{"formula": "B diffusion along the Σ3 (111)[1-10] symmetric tilt grain boundary in bcc Mo", "xc": "DFT (PBEsol)", "remark": "the same calculation in r2SCAN missed its lab check", "B_i migration barrier, [1-10] direction [eV]": 1.98, "B_i migration barrier, [11-2] direction [eV]": 2.02}